r²SCAN+rVV10 run on a free-standing (010) film of 6 cation layers cut from monoclinic (P21/c) HfO2, at +1.5% biaxial strain, bare (remark: the same calculation in HSE06 missed its lab check; the k-mesh can miss a band edge) finished: IP (bulk VBM, average of both sides) = 8.20 eV
one-shot HSE06 on r²SCAN+rVV10 orbitals and geometries run on free-standing (111) slab of polar orthorhombic (Pca21) ZrO2 with 5 cation layers, P along c, adsorption of 2 OH⁻ on the P+ surface and 2 H⁺ on the P− surface per 46 Å² (remark: not checked against measurements; sensitive to the arrangement of H; the k-mesh can miss a band edge) finished: IP of the P+ surface = 6.50 eV, IE of the P⁻ face = 6.48 eV, electron affinity of the positive polar surface = 1.10 eV, EA (negative polar face) = 1.09 eV, calculated band-gap energy (counting any surface states) = 5.40 eV